Calculated properties

Crystal & Symmetry & Case & Theory & Remark & Result \\
\hline
surface reaction WO$_{2}$Cl$_{2}$(ads) + Si(CH$_{3}$)$_{3}$(ads) → WO$_{2}$Cl(ads) + SiCl(CH$_{3}$)$_{3}$(ads) on W(110) & - & - & optB88-vdW//rev-vdW-DF2 & the same calculation in rev-vdW-DF2 missed its lab check; a pose with a barely broken bond is lower; an earlier saddle may be higher & activation barrier from the separately adsorbed reactants 1.58 eV \\
α-AlF$_{3}$(01$\bar{1}$2) (CN = 5 site) & - & reaction Al* + 3 F* + 2 Hdmae(g) → Al vacancy + AlF(dmae)2(g) + 2 HF(g) (dmae = 2-dimethylaminoethoxide) at a top Al atom (originally bonded to 5 F), in-plane supercell area: 1.92 nm2 & HSE06-D3(BJ)//r²SCAN+rVV10 & r2SCAN+rVV10 missed its lab check on which materials etch & overall reaction energy per atom removed 4.24 eV \\
4H-SiC & P63mc & Mg on Si's site next to vanadium (V, which isn't a vacancy) on Si's site, 4H polytype, charge -2, spin 1/2, on the quasi-cubic site of Si and the quasi-cubic site of Si, about C1 symmetry, nucleus: Si with 4 C at 1.81 to 1.90 Å, 3.1 Å from the atom with the most spin & HSE & - & net spin on the atom (in its Voronoi cell) 0.006 electrons; net s spin on the atom (in its PAW sphere) 0.003 electrons; net p spin on the atom (in its PAW sphere) 0.005 electrons; net d spin on the atom (in its PAW sphere) -0.002 electrons \\
Zn4SeS3 & P-43m & C on Zn's site, an ordered alloy & DD-RSH-CAM & - & distance from the C atom to its nearest neighbour, S (charge +2) 1.87 Å; displacement of the C atom from the lattice site (charge +2) 0.04 Å; distance from the C atom to its nearest neighbour, S (charge +1) 1.76 Å; displacement of the C atom from the lattice site (charge +1) 0.64 Å; distance from the C atom to its nearest neighbour, S (charge -1) 1.57 Å; displacement of the C atom from the lattice site (charge -1) 2.65 Å \\
Zr-doped layered hexagonal ZnO with charge-compensating cation vacancies (Zr on 2.08%, vacancies on 2.08% of cation sites), layers held flat & - & unstressed, disorder represented by a single Zn$_{46}$ZrO$_{48}$ quasirandom cell & GGA-PBEsol & not checked against measurements & energy relative to the wurtzite phase 95.2 meV per formula unit \\
atomic H adsorbed on Ru(10-15) precovered with 2.2 tmm per nm² & - & 1.35 nm² cell, tmm: trimethylenemethane & rev-vdW-DF2 & the layer rearranges into a lower form than its reference; the layer has a lower arrangement that the search missed; the search may have missed a lower arrangement of the layer & shortest bond from adsorbate H to surface Ru 1.81 Å \\
anatase (TiO$_{2}$) & - & Al$_{Ti}$-N$_{O}$, charge +4, C1 symmetry, local vibrational mode: the highest of 4 & r²SCAN & its lab check passed, but had no case like this; the structure may be metastable in r2SCAN & harmonic wavenumber 1325 cm-1; harmonic wavenumber (¹⁵N in place of ¹⁴N at the defect's N) 1300 cm-1 \\
amorphous InGaZnO$_{4}$ cooled from the melt at 3 K/ps & - & O atom (neighbours Ga at 1.82 Å (which has 4 O), Ga at 1.88 Å (4 O), In at 2.22 Å (6 O); 1.54 Å from the defect) at an O vacancy with one H 4.4 Å away (charge +1; as H on metal; the missing O was bonded to 2 Ga and 1 Zn; the metals nearest to the vacant site are Ga at 1.8 Å, Ga at 2.0 Å, Zn at 2.7 Å, Zn at 2.9 Å and Zn at 3.2 Å) & HSE06 on r²SCAN geometries & such values missed their lab check; a learned potential made the glass & quadrupole coupling C_Q of ¹⁷O 3.67 MHz; field-gradient asymmetry η 0.44 \\
GaN & - & Mn$_{Ga}$-V$_{Ga}$, charge +2, spin 5/2, about Cs symmetry, nucleus: Ga with 4 N at 1.92 to 2.00 Å, 3.17 Å from the atom with the most spin, mean of 2 alike & DD-PBE0 on HSE06 geometries & a state with opposed spins is lower; the ground state is unsure & quadrupole coupling eQVzz/h of ⁶⁹Ga 27.8 MHz; net spin on the atom (in its Voronoi cell) 0.010 electrons \\
amorphous ternary oxide containing gallium and zinc in a mole ratio of 2 to 1 & - & H atom (neighbours Ga at 1.60 Å (which has 3 O); nearest O at 2.69 and 2.76 Å) at an O vacancy holding one H (charge 0; as H on metal; the missing O was bonded to 2 Ga and 1 Zn; nearest metals Ga at 1.8 Å, Ga at 2.0 Å, Zn at 2.4 Å, Ga at 3.6 Å and Ga at 3.6 Å) & r²SCAN & not checked against measurements; a learned potential made the glass; it may ionize in a larger cell; this form is never the stable one in HSE06 & isotropic ¹H hyperfine coupling 21 MHz; principal ¹H hyperfine value (smallest in size) 10.2 MHz; principal ¹H hyperfine value (middle in size) 10.7 MHz; principal ¹H hyperfine value (largest in size) 42.1 MHz \\
the aqueous cleavage of the Si-C bond of SiF3-CH2OH (a cluster model of a low-k film, as made or after a plasma) by water & - & 3 further explicit waters, in pure water, associative path & ωB97M-V/C-PCM//B3LYP-D4 & this method missed its lab check & Gibbs energy barrier at 25 °C (largest rise from the reactants or any minimum reached first) 140.2 kJ/mol; log10 of the Eyring rate per bond in s⁻¹ (25 °C, in pure water) -11.8 \\
an extra Hf atom in amorphous W39Si23N38 & - & relaxed from the largest voids, mean over sites & RPBE on r²SCAN geometries & the same calculation in r2SCAN missed its lab check; a learned potential made the glass; the glass settled further at some sites; other atoms move most in some hops; some hops don't start from their lowest state; single hops understate the barrier to diffusion & barrier of the easiest single hop 1.77 eV \\
V_O near an interface of HfO$_{2}$/SiO$_{2}$/Si(110) & - & Si(110)/a-SiO$_{2}$ interface 1, upper Si face, 0.2 Å inside the SiO$_{2}$, site with 2 nearest-neighbor Si & HISS & one site in one model; the same calculation in HSE06 missed its lab check & effective correlation energy U (charge 0) 5.76 eV \\
amorphous ternary oxide containing indium and gallium in a mole ratio of 1 to 1 & - & O atom (bonded to 3 In and 1 Ga; 3.25 Å from the defect) at an O vacancy (charge 0; the missing O was bonded to 2 In and 2 Ga; nearest metals Ga at 1.3 Å, In at 1.9 Å, In at 2.2 Å, Ga at 2.6 Å and Ga at 3.6 Å) & r²SCAN & not checked against measurements; a learned potential made the glass; with the core hole its sign may differ & initial-state O 1s binding-energy shift (relative to its element's mean in the defect-free film) -0.08 eV; initial-state O 1s binding-energy shift (relative to the same atom without the defect) 0.04 eV \\
Al(CH3CH(CH2)CH3)Cl adsorbed on Al-terminated D023-ZrAl3(110) & - & - & r²SCAN+rVV10//rev-vdW-DF2 & the same calculation in rev-vdW-DF2 missed its lab check & formation energy (against Al(s), CH4(g), HCl(g) and H2(g)) 0.37 eV \\
HfZrO$_{4}$ & Pc & Ta$_{Hf}$-H$_{i}$, polar orthorhombic phase, Hf and Zr in alternate (001) planes, charge -1, spin 1/2, about C1 symmetry, nucleus: O with 2 Zr at 2.05 to 2.16 Å, 1 Hf at 2.06 Å and 1 Ta at 2.75 Å, 2.75 Å from the atom with the most spin & HSE & - & isotropic ¹⁷O hyperfine coupling a -10.1 MHz; axial ¹⁷O hyperfine coupling b (A∥ = a + 2b) -0.83 MHz; quadrupole coupling eQVzz/h of ¹⁷O -1.07 MHz; field-gradient asymmetry η 0.89; net spin on the atom (in its Voronoi cell) 0.011 electrons; net s spin on the atom (in its PAW sphere) 0.001 electrons \\